{"compound": "CHCHNH* → CHCHN* + H* on Al/Ni-terminated NiAl(110)", "method": "r2SCAN+rVV10//rev-vdW-DF2", "remark": "the same calculation in rev-vdW-DF2 missed its lab check", "barrier height from the adsorbed reactant to the transition state [eV]": 1.29}
{"compound": "gas-phase dissociative electron attachment e⁻ + ZnMe(Me-amd) → Zn(Me-amd)⁻ (rearranged) + CH3", "system": "Me-amd: N,N'-dimethylacetamidinato", "method": "PBE0-D3(BJ)//ωB97X-D3(BJ)", "remark": "not checked against measurements", "Eth (thermochemical, 0 K) [eV]": 1.77}
{"compound": "a Si dangling bond (backed by one Ge, one O and one Si) near the interface of HfO2/SiO2 on Si0.5Ge0.5(001) strained to Si", "system": "0.4 Å into the Si0.5Ge0.5 from interface 4, the lower (001) face of Si0.5Ge0.5 against SiO2, total charge +1, reaction: Si-H + H on an anion → bare Si + H2", "method": "r²SCAN", "remark": "one path at one site in one model; the reactants have a lower arrangement; the same calculation in HSE06 missed its lab check", "forward energy barrier [eV]": 0.75, "ΔE = E_final − E_initial [eV]": 0.04}
{"compound": "wurtzite GaN with Sc on 33.3% of the cation sites, with the dopants filling whole columns along c", "system": "stress-free, Ga32Sc16N48 cell", "method": "r2SCAN+rVV10", "remark": "not checked against measurements", "clamped static relative permittivity perpendicular to the c axis": 10.68, "ε∥(0) for E ∥ c at fixed strain": 12.65}
{"compound": "short-circuited Ta(110)/wurtzite Al₀.₆₇Sc₀.₃₃N(0001)/Ta(110) capacitor", "system": "8 cation planes thick, ordered alloy with zigzag chains of the rarer cation, bcc Ta strained to fit the film, single domain", "method": "HSE06 band edges on the r2SCAN+rVV10 line-up", "remark": "this method missed its lab check; the electrode is strained by up to 5.2%; an interface reacted", "Schottky barrier for electrons ΦBn (P away from the contact) [eV]": 1.21, "electron Schottky barrier height with polarization pointing toward the interface [eV]": 1.31, "depth of the valence-band maximum below the electrode Fermi level (P away from the interface) [eV]": 3.02, "hole injection barrier at the electrode to which the polarization points [eV]": 2.91}
{"compound": "B_W substitutional defect in amorphous WN", "system": "averaged over the different sites", "method": "r²SCAN", "remark": "not checked against measurements; a learned potential made the glass; some hops differ from the host atom's; sites were chosen for an easy hop of the host's atom", "binding energy to a neighboring W vacancy (positive = attractive) [eV]": 0.39}
{"compound": "bare Si(001)-(2×1) surface, biaxial strain −3.0%", "system": "reaction N (adatom) + Si (top layer) → N (top layer) + Si (adatom) (an adatom's exchange into the top layer), 2.22 nm² supercell", "method": "transition-state theory on HSE06-D3(BJ)//r2SCAN+rVV10", "remark": "not checked against measurements", "decadic logarithm of the kinetic constant for passing over the barrier, k in s⁻¹, at 400 °C": 5.1, "decadic logarithm of the kinetic constant for passing over the barrier, k in s⁻¹, at 600 °C": 6.9, "decadic logarithm of the kinetic constant for passing over the barrier, k in s⁻¹, at 800 °C": 8.0, "decadic logarithm of the kinetic constant for passing over the barrier, k in s⁻¹, at 1000 °C": 8.8}
{"compound": "bcc molybdenum with its (111) face coated by a thin layer of melt-quenched TiN", "system": "film areal density 44×10¹⁴ cm⁻², averaged over 2 structural models, A = 155 Å²", "method": "r²SCAN", "remark": "not checked against measurements; a learned potential made the layer; so thin a layer can crystallize, which makes the result depend on the cell; a lower electronic state was found but not used", "k∥-conserving fraction of electron reflection": 0.33, "electron band-switching probability on reflection": 0.43}
{"compound": "monoclinic zirconium dioxide", "space_group": "P2₁/c", "system": "carbon dopant on an oxygen site (CO), charge +3, spin 1/2, on the O site with 3 Zr at a mean 2.09 Å, about C1 symmetry, nucleus: O with 4 Zr at 2.14 to 2.32 Å, 2.56 Å from the atom with the most spin", "method": "HSE", "atomic p spin population ρp (PAW sphere) [electrons]": 0.011}
{"compound": "YMgZn intermetallic", "space_group": "P6̄2m", "system": "structure optimized with r2SCAN", "method": "LAK", "average Fermi velocity [×10⁵ m/s]": 4.31}
{"compound": "amorphous Si₃N₄ with surface densities of 4.3 NH₂ and 4.3 NH per nm²", "system": "reaction N-H* + MoCl5 → N-MoCl4* + HCl at a full inhibitor layer of 1,2,4-triazole (bound by triazole + NH2* → C2H2N3* + NH3; 3.4 per nm²), 1.16 nm² periodic slab, gas held at 10 Pa", "method": "transition-state theory on r2SCAN+rVV10", "remark": "not checked against measurements; its edge-sharing tetrahedra may be unusually reactive; one patch of a glass that a learned potential made; the slab has a lower form; with estimated vibrations", "log10 of the first-order pre-exponential factor for reaction of the adsorbed species in s⁻¹ at 400 °C": 13.2, "common logarithm of the forward reaction rate coefficient (per second, from the adsorbed state) at 400 °C": -9.3}
{"compound": "a single Ni adatom on monolayer WS2", "system": "unreacted with the surface", "method": "rev-vdW-DF2", "remark": "the same calculation in r2SCAN+rVV10 missed its lab check; the program warned about an electronic state", "energy released on adsorbing a free atom from vacuum (positive if exothermic) [eV]": 3.17}